amorphous InGaZnO4, O atom (bonded to 2 In and 1 Zn; 3.11 Å from the defect) at interstitial H (charge +1; as a hydroxyl; nearest metals Zn at 2.4 Å, Zn at 2.5 Å, Zn at 2.5 Å, In at 2.7 Å and Ga at 2.9 Å) by HSE06 on r2SCAN geometries (remark: such values missed their lab check; a learned potential made the glass) -> ¹⁷O C_Q 5.27 MHz
a-InGaZnO (In:Ga:Zn = 2:1:1), O atom (bonded to 1 In, 1 Ga and 1 Zn; 2.90 Å from the defect) at an O vacancy holding one H (charge +1; as H on metal; the missing O was bonded to 1 In and 2 Ga; nearest metals In at 1.9 Å, Ga at 2.4 Å, Ga at 2.7 Å, Zn at 3.2 Å and Zn at 3.3 Å) by LAK on r2SCAN geometries (remark: such values missed their lab check; a learned potential made the glass) -> ¹⁷O C_Q 4.28 MHz
a-In-Ga-O (cation ratio In:Ga = 2:1), O atom (bonded to 3 In and 1 Ga; 3.60 Å from the defect) at interstitial H (charge -1; as a hydroxyl; nearest metals Ga at 2.4 Å, In at 2.5 Å, Ga at 2.6 Å, In at 2.6 Å and In at 2.7 Å) by HSE06 on r2SCAN geometries (remark: such values missed their lab check; a learned potential made the glass; metals trap two of the electrons, and in HSE06 such forms are almost never as stable as charge +1) -> ¹⁷O C_Q 1.72 MHz
a-InGaZnO (In:Ga:Zn = 1:3:2), O atom (neighbours Zn at 1.90 Å (which has 3 O), Zn at 1.98 Å (4 O), Zn at 1.98 Å (4 O), Zn at 2.07 Å (4 O); 2.48 Å from the defect) at an O vacancy holding one H (charge +1; as H on metal; the missing O was bonded to 1 In, 1 Ga and 2 Zn; nearest metals Ga at 1.7 Å, Zn at 2.1 Å, Zn at 2.3 Å, In at 2.8 Å and Ga at 3.5 Å) by r2SCAN (remark: such values missed their lab check; a learned potential made the glass) -> ¹⁷O C_Q 3.09 MHz, EFG tensor asymmetry 0.36
a-InGaZnO (In:Ga:Zn = 5:1:6), O atom (bonded to 3 In and 1 Zn at 2.03 to 2.29 Å), no defects, quench #1 by LAK on r2SCAN geometries (remark: such values missed their lab check; a learned potential made the glass) -> ¹⁷O C_Q 3.33 MHz